DFT results

With DD-PBE0 on r²SCAN geometries, we obtain for an interstitial Ir atom in porous organosilicate glass (SiCOH) with two methyls per three Si atoms (defect charge 0, ensemble average over cells) (remark: not checked against measurements; the glass is a bond-switching model; a saddle is unconfirmed) an overall barrier to travel 10 Å from the most stable position of 2.13 eV.
With PBEsol on r²SCAN geometries, we obtain for an extra Ni atom in OSG (SiCOH) with a CH3:Si ratio of 1:3 (defect charge 0, ensemble average over cells) (remark: not checked against measurements; the glass is a bond-switching model) an overall barrier to travel 10 Å from the most stable position of 1.20 eV.
Calculations on an extra Ir atom in OSG (SiCOH) with a CH3:Si ratio of 1:3 (defect charge 0, ensemble average over cells) with HSE06 on r²SCAN geometries (remark: not checked against measurements; the glass is a bond-switching model; a lower path may be missing) yield an overall barrier to travel 10 Å from the most stable position of 2.24 eV.
Calculations on Rh_i in amorphous Hf₂Si₂O₅N₂ (defect charge +1, ensemble average over cells) with DFT (r2SCAN) (remark: not checked against measurements; a learned potential made the glass) yield an overall barrier to travel 10 Å from the most stable position of 2.03 eV.